Computed values

r2SCAN+rVV10 predicts that methanol on clean Nb(110) (coverage 0.81 per nm², intact) (remark: at best metastable, as a reacted form is lower in r2SCAN+rVV10) has a shortest bond length between an O atom of the adsorbate and an Nb atom of the surface of 2.41 angstrom, a largest C-O bond length change, adsorbed minus free molecule of 0.042 angstrom, a largest O-H bond length change, adsorbed minus free molecule of 0.017 angstrom and a largest C-H bond length change, adsorbed minus free molecule of -0.006 angstrom.